Compound & Symmetry & System & Method & Remark & Result \\
\hline
orthorhombic CsRbPt3S4 (cesium rubidium platinum sulfide) & Fmm2 & - & r2SCAN & - & hole mass (harmonic mean over directions) 1.125 m_e \\
Al4In2P3As3 & Cm & - & r2SCAN & - & hole mass (harmonic mean over directions) 0.276 m_e; energy of mixing from In2PAs and Al2PAs in the Cm structure 16.82 meV/atom \\
brucite (MgH2O2) & - & 2D sheet, thickness of 5 layers & PBEsol+D3 & - & hole mass (harmonic mean over directions) 0.983 m_e \\
rhombohedral SnZnSe2 (tin zinc selenide) & R3m & 2D sheet, 1 ML & LDA & - & hole mass (harmonic mean over directions) 0.218 m_e \\
tetragonal Ag2AlGaTe4 (silver aluminum gallium telluride) & I-4 & - & MS2 & - & hole mass (harmonic mean over directions) 0.217 m_e \\
trigonal CaSbAsO6 & P312 & - & PBE+D3 & doubtful & hole mass (harmonic mean over directions) 3.561 m_e \\
GaInSeS & - & 2D sheet & PBEsol & doubtful & hole mass (harmonic mean over directions) 3.560 m_e \\
monoclinic BiScSb2Te6 & Cm & - & r2SCAN+rVV10 & - & hole mass (harmonic mean over directions) 0.668 m_e \\